Simulation summary

When the etch step (*O)2Si(OH)2 + H2O(g) + NH3(g) → (*O)Si(OH)3 + *OH + NH3(g) (H2O breaking the Si-O back bond, with NH3 as the proton's relay) on α-quartz SiO2(0001) with 9.7 geminal silanols per nm² (1.44 nm² cell) is calculated with RPBE//r²SCAN+rVV10 (remark: not checked against measurements), the simultaneous adsorption energy of both reactant molecules (below zero when bound) is -0.52 eV, the energy of the separated products relative to the separated reactants is 1.03 eV, the energy of the separated products relative to the separated reactants for the best site found is 0.52 eV and the reaction energy ΔE_r (free reactants to adsorbed products, desorption excluded) is 1.15 eV.

We ran rev-vdW-DF2//r²SCAN+rVV10 on the etch step (*Si)2(*SiH)SiH + HF(g) + H2O(g) → (*Si)2(*SiH)SiF + H2(g) + H2O(g) (HF replacing H, with H2O as the proton's relay) on Si(100)-(2×1):H with one H on each dimer atom (1.18 nm² supercell) (remark: not checked against measurements) and found that its joint adsorption energy of both molecules prior to reaction, with negative values for bound states is -0.66 eV, its net reaction energy including product desorption, relative to the separated reactants is -0.98 eV, its energy of the adsorbed products relative to the separated reactants, before desorption is -1.34 eV and its E_des,total (both gaseous products) is 0.36 eV.

We ran HSE06-D3(BJ)//r²SCAN+rVV10 with a ωB97M-V cluster correction on the etch step (*N)2(*NH)TiF + HF(g) + H2O(g) → (*N)2TiF2···*NH2 + H2O(g) (HF adding across the Ti-N back bond (to *NH), with H2O as the proton's relay; Ti in place of the reacting Si atom) on β-phase Si3N4 (0001) surface functionalized with NH2 at 6.0 groups/nm² and NH at 6.0 groups/nm² (cell area 1.50 nm²) (remark: not checked against measurements) and found that its simultaneous adsorption energy of both reactant molecules (below zero when bound) is -1.17 eV, its energy of the separated products relative to the separated reactants is -0.92 eV, its reaction energy ΔE_r (free reactants to adsorbed products, desorption excluded) is -1.29 eV and its E_des of the gaseous product is 0.37 eV.

We ran r²SCAN+rVV10 on the etch step (*Ge)2(*GeH)Ge(OH) + HF(g) + H2O(g) → (*Ge)2(*GeH)GeF + H2O(g) + H2O(g) (HF replacing OH, with H2O as the proton's relay) on half-OH, half-H terminated Ge(100)-(2×1) surface (one of each per dimer, every OH on the same side of the row) (at a site where one Ge atom starts bonded to O at 1.80, Ge at 2.44, Ge at 2.45, Ge at 2.51 Å, 1.28 nm² cell) (remark: not checked against measurements) and found that its joint adsorption energy of both molecules prior to reaction, with negative values for bound states is -1.46 eV, its net reaction energy including product desorption, relative to the separated reactants is -0.29 eV, its energy of the adsorbed products relative to the separated reactants, before desorption is -1.23 eV and its E_des,total (both gaseous products) is 0.94 eV.